Compound, Space group, System, Method, Remark, Result
PtSbTe, P213, -, rev-vdW-DF2, with spin-orbit coupling, formation energy ΔE_cp relative to the most competing phases 41 meV atom⁻¹
ZrTeS, P3m1, -, r²SCAN+rVV10, -, ρ 5.15 g/cm3; formation energy ΔE_cp relative to the most competing phases 7 meV atom⁻¹; cohesive energy (E_coh) 5.27 eV per atom
GaAl2N3, Cmc21, (310) surface, r2SCAN, -, ionisation energy 5.81 eV
Mg2NiIn8, P4/mmm, "(112) face, no spin", r2SCAN, -, work function φ 3.98 eV
CdSiAsP, I212121, -, Boltzmann equation in the hybrid HSE06, -, "relative coherence contribution to the lattice thermal conductivity at 300 K (BTE, HSE06) 0.71 %; HSE06 Boltzmann-transport lattice thermal conductivity anisotropy (highest/lowest direction) at 300 K 1.08; κ_L along the lowest-κ direction at 300 K (HSE06, BTE) 9.07 W/m-K; HSE06-BTE average phonon linewidth normalized by frequency at 300 K 0.96 %; average lattice thermal conductivity at 300 K (HSE06) 9.45 W/m-K"
CuAu-ordered Ga0.5Al0.5As, P-4m2, (001) face, r2SCAN, -, surface energy γ 0.95 J/m²
Cs2Se5, P212121, -, DD-RSH-CAM with spin-orbit coupling, -, theoretical excess of the smallest direct bandgap over the fundamental bandgap at the DD-RSH-CAM level 0.02 eV
MgBeSi2P4, I-4, "temperature: 600, carriers: electrons, doping: 19", r²SCAN's bands with HSE06's correction to the gap (with spin-orbit coupling), -, theoretical energy gap including spin-orbit interaction 1.96 eV